DFT results

| crystal | symmetry | case | theory | result |
|---|---|---|---|---|
| ordered Sb$_2$Se$_{1.5}$Te$_{1.5}$ | - | sheet, +3% biaxial strain in its plane | HSE06@PBE | theoretical bandgap 0.90 eV |
| orthorhombic LiLaCdSb$_2$ | Pmmm, #47 | at 5 GPa | GGA-PBEsol | a-axis lattice constant 4.105 angstrom; unit-cell edge length b 4.241 angstrom; unit-cell edge length c 6.689 angstrom; mass density 7.155 g/cm^3; average nearest-neighbor distance ⟨d$_{NN}$⟩ 2.897 angstrom; average of the 5 shortest interatomic distances from the Sb site 2.833 angstrom |
| NbWAl6 | P4/mmm | - | WC | density of electronic states g(E) within roughly 0.2 eV on either side of the Fermi level 0.452 states/eV per atom |
| GaAlNSb | Pmm2 | - | GGA-PBEsol | density of electronic states g(E) within roughly 0.2 eV on either side of the Fermi level 0.322 states/eV per atom; ⟨v$_F$⟩ 7.584 10⁵ m/s |
| rhombohedral In$_6$WO$_{12}$ | R$\bar{3}$, #148 | - | HSE06@PBE | theoretical minimum direct band gap 3.668 eV |
| hexagonal WMoSe$_2$Te$_2$ | P$\bar{6}$m2, #187 | -1.5% biaxial strain in the (0001) plane | optB88-vdW | strain energy E$_s$ 6.157 meV per atom; average in-plane stress (tensile positive) -2.730 GPa |
| rhombohedral CdZrO$_3$ | R3c, #161 | - | MACE-MPA-0 (machine-learned potential) | shear modulus (VRH average) 59.24 GPa; E$_{Hill}$ 158.1 GPa; stiffness matrix element C11 267.0 GPa; stiffness matrix element C12 142.0 GPa; stiffness matrix element C13 115.9 GPa; stiffness matrix element C33 187.6 GPa |
| tetragonal ZnSnO$_2$ | P4mm, #99 | - | MACE-MPA-0+D3(BJ) (machine-learned potential) | V/N 16.5 Å^3/atom |